HSE06 hybrid DFT gives the Ag$_{2}$CdSiTe$_{4}$ (112) surface [I$\bar{4}$2m] (terminated by 2 Te over Te, from the bulk band edges) an EA of 4.5 eV.
HSE06 hybrid DFT gives the ErPS (001) surface [Pnma] (terminated by 2 S over Er, from the bulk band edges) (remark: 4f levels left out) an EA of 5.2 eV.
r2SCAN+rVV10 gives the BiAsTe$_{3}$ (100) surface [P2$_{1}$/m] (terminated by Te over AsTe, from the bulk band edges) an EA of 4.5 eV.
HSE06 hybrid DFT predicts that the C40 CrSi$_{2}$ (10$\bar{1}$1) surface [P6$_{2}$22] (terminated by 2 Si over Si, from the bulk band edges) has an EA of 3.6 eV.
HSE06 hybrid DFT gives the CaBi$_{2}$O$_{4}$ (001) surface [C2/m] (terminated by O over Bi, from the bulk band edges) an EA of 3.4 eV.
HSE06 hybrid DFT gives the AlTaO$_{4}$ (010) surface [C2/m] (terminated by AlTaO$_{4}$ over AlTaO$_{4}$, from the bulk band edges) an EA of 2.3 eV.
HSE06 hybrid DFT predicts that the half-Heusler ScNiBi (100) surface (terminated by ScBi over Ni, from the bulk band edges) has an EA of 3.3 eV.
r2SCAN+U predicts that the (10-1) surface of Fe2O2(TeO3) [P21/c] (ending in O over O and Fe, from the bulk band edges) has an EA of 4.4 eV.
r2SCAN+U gives the (001) surface of MgTi14O25 [C2/c] (ending in 5 O over Ti5O5, from the bulk band edges) an EA of 4.0 eV.
HSE06 hybrid DFT predicts that the Hf$_{7}$ZrO$_{16}$ (001) surface [P$\bar{1}$] (terminated by 2 O over 2 Hf, 2 O, 2 O and HfZr, from the bulk band edges) has an EA of 2.0 eV.
HSE06 hybrid DFT predicts that the MgAl$_{2}$Te$_{4}$ (001) surface [I$\bar{4}$] (terminated by half a plane of Al over 2 Te, from the bulk band edges) has an EA of 4.0 eV.
HSE06 hybrid DFT predicts that the Ba$_{3}$Al$_{2}$N$_{4}$ (100) surface [Pnna] (terminated by 2 Ba over 2 N and 2 N, from the bulk band edges) (remark: The ionisation energy lies outside the usual range, so it may be wrong) has an EA of -1.2 eV.
r2SCAN meta-GGA gives the Cs$_{2}$(UO$_{2}$)$_{2}$(SO$_{4}$)$_{3}$ (001) surface [P$\bar{4}$2$_{1}$m] (terminated by half a plane of Cs over Cs, from the bulk band edges) an EA of 3.7 eV.
HSE06 hybrid DFT gives the Ag$_{4}$SiO$_{4}$ (100) surface [P4$_{2}$/n] (terminated by Ag (out of AgO) over O (out of AgO), Ag, O, Si, O, Ag, AgO, AgO and Ag, from the bulk band edges) an EA of 4.0 eV.
HSE06 hybrid DFT predicts that the (100) surface of cotunnite-type SrH2 [Pnma] (ending in H over H and Sr, from the bulk band edges) has an EA of 1.7 eV.
r2SCAN+rVV10 gives the Ruddlesden-Popper Ba$_{3}$Zr$_{2}$S$_{7}$ (100) surface [I4/mmm] (terminated by Ba$_{3}$Zr$_{2}$S$_{7}$ over Ba$_{3}$Zr$_{2}$S$_{7}$, from the bulk band edges) an EA of 4.2 eV.
r2SCAN meta-GGA predicts that the double perovskite Ba$_{2}$InTaO$_{6}$ (110) surface (terminated by 2 O over Ba$_{2}$InTaO$_{2}$, from the bulk band edges) has an EA of 1.5 eV.
HSE06 hybrid DFT predicts that the Ba$_{2}$YInSe$_{5}$ (100) surface [Cmc2$_{1}$] (terminated by Ba$_{2}$YInSe$_{5}$ over Ba$_{2}$YInSe$_{5}$, from the bulk band edges) has an EA of 3.3 eV.
r2SCAN+rVV10 predicts that the Ba$_{2}$HoInSe$_{5}$ (010) surface [Cmc2$_{1}$] (terminated by Se over InSe, from the bulk band edges) (remark: 4f levels left out) has an EA of 4.4 eV.
HSE06 hybrid DFT predicts that the (10-10) surface of Pb5(PO4)3Cl [P63/m] (ending in Pb over O, from the bulk band edges) has an EA of 2.2 eV.
r2SCAN meta-GGA gives the AgAlSeS (011) surface [I2$_{1}$2$_{1}$2$_{1}$] (terminated by S over Al, from the bulk band edges) an EA of 4.2 eV.
HSE06 hybrid DFT gives the Cu$_{3}$Mo$_{2}$O$_{9}$ (101) surface [Pnma] (terminated by 2 O (out of 3 O) over Cu, 2 O (out of 3 O), Mo (out of MoO), O (out of MoO), O (out of 3 O), Mo, O (out of 3 O) and O, from the bulk band edges) an EA of 4.9 eV.
HSE06 hybrid DFT gives the (110) surface of Gd3Al5O12 [Ia-3d] (ending in half a plane of Al over O, from the bulk band edges) an EA of 2.0 eV.
HSE06 hybrid DFT predicts that the (10-1) surface of HfZrO4 [P21] (ending in 2 O over O, from the bulk band edges) has an EA of 1.2 eV.